Calculated properties

ωB97M-V//ωB97X-D3(BJ) predicts that gaseous Mo(NtBu)2Br2 (name: dibromobis(tert-butylimido)molybdenum) (remark: not checked against measurements) has a vertical IP of 8.84 eV, an adiabatic ionization potential of 8.19 eV, a VEA of 1.29 eV, an EA_adiab of 1.94 eV and a VDE of the anion of 2.41 eV.

r2SCAN-D4//ωB97X-D3(BJ) gives gaseous Si(NiPr2) (name: (diisopropylamido)silicon) (remark: not checked against measurements) a vertical IP of 6.35 eV and an adiabatic ionization potential of 5.95 eV.

PBE0-D3(BJ)//ωB97X-D3(BJ) gives gaseous NF2Br (name: bromodifluoroamine) a vertical IP of 11.34 eV.

CCSD(T)//ωB97X-D3(BJ) predicts that gaseous VMe4 (name: tetramethylvanadium) (remark: not checked against measurements) has a vertical IP of 7.23 eV, an adiabatic ionization potential of 7.05 eV, a VEA of 1.10 eV, an EA_adiab of 1.55 eV and a VDE of the anion of 1.87 eV.

ωB97M-V//ωB97X-D3(BJ) gives gaseous TiO(OH) (name: hydroxooxotitanium) (remark: not checked against measurements; unsure, as CCSD(T) disagrees) a vertical IP of 7.92 eV.

B2GP-PLYP-D3(BJ)//ωB97X-D3(BJ) gives gaseous TiMe (name: methyltitanium) (remark: not checked against measurements) a vertical IP of 6.33 eV, an adiabatic ionization potential of 6.31 eV, a VEA of 0.66 eV, an EA_adiab of 0.70 eV and a VDE of the anion of 0.70 eV.

r2SCAN-D4//ωB97X-D3(BJ) predicts that gaseous Si(CF3)Cl3 (name: trichloro(trifluoromethyl)silane) (remark: not checked against measurements) has a vertical IP of 11.27 eV, an adiabatic ionization potential of 10.50 eV and a VDE of the anion of 2.98 eV.

r2SCAN-D4//ωB97X-D3(BJ) gives gaseous SiH(NH2)2 (name: diamidohydridosilicon) (remark: not checked against measurements) a vertical IP of 7.28 eV, an adiabatic ionization potential of 5.97 eV, a VEA of -0.07 eV, an EA_adiab of 0.61 eV and a VDE of the anion of 1.49 eV.

ωB97M-V//ωB97X-D3(BJ) gives gaseous Ge(O)Me (name: methyloxogermanium) (remark: not checked against measurements; spin-contaminated) a vertical IP of 9.03 eV.

CCSD(T)//ωB97X-D3(BJ) predicts that gaseous Cu(O2CH) (name: (formato)copper) (remark: not checked against measurements) has a vertical IP of 9.61 eV, an adiabatic ionization potential of 9.18 eV, a VEA of 0.91 eV, an adiabatic electron affinity (AEA) for forming the rearranged anion of 1.16 eV and a vertical detachment energy of the isomerized anion of 1.62 eV.

CCSD(T)//ωB97X-D3(BJ) predicts that gaseous TiCl(OH)3 (name: chlorotrihydroxotitanium) (remark: not checked against measurements) has a vertical IP of 11.07 eV, an adiabatic ionization potential of 10.59 eV, a VEA of 0.04 eV and an EA_adiab of 1.07 eV.

CCSD(T)//ωB97X-D3(BJ) predicts that gaseous (CF3)2CHOH (name: hexafluoroisopropanol) has a vertical IP of 12.39 eV and an adiabatic ionization potential of 11.58 eV.

r2SCAN-D4//ωB97X-D3(BJ) gives gaseous IrHF2 (name: difluorohydridoiridium) (remark: not checked against measurements) a vertical IP of 10.25 eV, an adiabatic ionization potential of 10.20 eV, a VEA of 1.86 eV, an EA_adiab of 2.20 eV and a VDE of the anion of 2.50 eV.

PBE0-D3(BJ)//ωB97X-D3(BJ) gives gaseous Ir(Me-amd)(cod) (name: (1,5-cyclooctadiene)(N,N'-dimethylacetamidinato)iridium) (remark: not checked against measurements) a vertical IP of 6.54 eV and an adiabatic ionization potential of 6.29 eV.

B2GP-PLYP-D3(BJ)//ωB97X-D3(BJ) gives gaseous TaCl (name: tantalum monochloride) (remark: not checked against measurements; includes a large, rough spin-orbit shift; a ground state's spin is unsure; spin-contaminated) a vertical IP of 7.49 eV and an adiabatic ionization potential of 7.42 eV.

ωB97M-V//ωB97X-D3(BJ) gives gaseous SbCl2 (name: antimony dichloride) (remark: not checked against measurements) a vertical IP of 8.43 eV, an adiabatic ionization potential of 8.33 eV and a VEA of 1.66 eV.

B2GP-PLYP-D3(BJ)//ωB97X-D3(BJ) predicts that gaseous HfOI2 (name: diiodooxohafnium) (remark: not checked against measurements) has a vertical IP of 9.86 eV, an adiabatic ionization potential of 9.28 eV and an EA_adiab of 2.23 eV.

ωB97M-V//ωB97X-D3(BJ) predicts that gaseous C2F6 (name: hexafluoroethane) (remark: unsure, as CCSD(T) disagrees) has a vertical IP of 14.09 eV.

B2GP-PLYP-D3(BJ)//ωB97X-D3(BJ) predicts that gaseous WF2Cl3 (name: trichlorodifluorotungsten) (remark: not checked against measurements) has a vertical IP of 8.92 eV, an adiabatic ionization potential of 8.50 eV, a VEA of 2.58 eV, an EA_adiab of 2.98 eV and a VDE of the anion of 3.35 eV.

CCSD(T)//ωB97X-D3(BJ) predicts that gaseous InCl(AsH3) (name: (arsine)chloroindium) (remark: not checked against measurements) has a vertical IP of 9.02 eV, an adiabatic ionization potential of 8.43 eV, a VEA of 0.32 eV, an EA_adiab of 0.44 eV and a VDE of the anion of 0.55 eV.

ωB97M-V//ωB97X-D3(BJ) predicts that gaseous Al(CF3)Cl2 (name: dichloro(trifluoromethyl)aluminium) has a vertical IP of 11.81 eV and an adiabatic ionization potential of 10.55 eV.

r2SCAN-D4//ωB97X-D3(BJ) predicts that gaseous Te(vinyl)2 (name: divinyltellurium) (remark: not checked against measurements) has a vertical IP of 7.63 eV and an adiabatic ionization potential of 7.45 eV.

B2GP-PLYP-D3(BJ)//ωB97X-D3(BJ) predicts that gaseous WF2(OH) (name: difluoro(hydroxo)tungsten) (remark: not checked against measurements; a ground state's spin is unsure) has a vertical IP of 8.44 eV, an adiabatic ionization potential of 7.62 eV and an EA_adiab of 1.10 eV.

ωB97M-V//ωB97X-D3(BJ) predicts that gaseous GeH2MeCl (name: chloro(methyl)germane) (remark: not checked against measurements) has a vertical IP of 10.86 eV and an adiabatic ionization potential of 10.20 eV.